Computed values

We ran ωB97M-V//ωB97X-D3(BJ) on the ZrF$_3$ + CH$_3$F abstraction channel of the gas-phase ZrF$_4$ + CH$_3$ reaction (remark: this method missed its lab check on activation energies) and found that its doublet TS enthalpy relative to isolated reactants (T = 298 K) is 201.2 kJ/mol.
When the gas-phase silylation TaCl5 + SiH4 → Ta(SiH3)Cl4 + HCl is calculated with ωB97M-V//ωB97X-D3(BJ) (remark: not checked against measurements), the enthalpy barrier at 298 K with respect to the free reactants on the singlet potential energy surface is 146.1 kJ/mol.
When the protolytic elimination of CH$_3$CHCH$_2$ from Rh(CH$_2$CHCH$_2$)(CO)$_2$ + HCl to form RhCl(CO)$_2$ in the gas phase is calculated with PW6B95-D3(BJ)//ωB97X-D3(BJ) (remark: the same calculation in ωB97M-V missed its lab check on activation energies; a lower saddle may exist), the enthalpy barrier at 298 K with respect to the free reactants on the singlet potential energy surface is 68.4 kJ/mol.
We ran r²SCAN-D4//ωB97X-D3(BJ) on the gas-phase protolysis Ir(EtCp)(chd) + HCl → Ir(chd)Cl + EtCpH (EtCpH: 1-ethylcyclopentadiene, chd: 1,3-cyclohexadiene) (remark: the same calculation in ωB97M-V missed its lab check on activation energies) and found that its enthalpy barrier at 298 K with respect to the free reactants on the singlet potential energy surface is 89.3 kJ/mol.
When the gas-phase reaction GeH3(NEt2) → GeH4 + EtN=CHMe is calculated with ωB97M(2)//PBE0-D3(BJ) (remark: not checked against measurements), the one-step enthalpic barrier at 298 K is 316.7 kJ/mol.
We ran CCSD(T)//ωB97X-D3(BJ) on the protolytic elimination of CH$_4$ from SiH(CH$_3$)$_3$ + HCl to form SiHCl(CH$_3$)$_2$ in the gas phase (remark: the same calculation in ωB97M-V missed its lab check on activation energies) and found that its enthalpy barrier at 298 K with respect to the free reactants on the singlet potential energy surface is 157.7 kJ/mol.
When the gas-phase reaction PEt3 + H2O → PEt2(OH) + C2H6 is calculated with PBE0-D3(BJ) (remark: not checked against measurements; the barrier from the reactants' complex may be much higher), the one-step barrier height in enthalpy at 298 K with respect to the free reactants is 294.4 kJ/mol and the ΔS$_{act}$ at 298 K, 1 bar (one step, reactants at infinite separation) is -147 J/(mol K).
We ran CCSD(T)//PBE0-D3(BJ) on the gas-phase reaction S(NEtMe)2 → SH(NEtMe) + MeN=CHMe (remark: not checked against measurements) and found that its one-step enthalpic barrier at 298 K is 379.5 kJ/mol.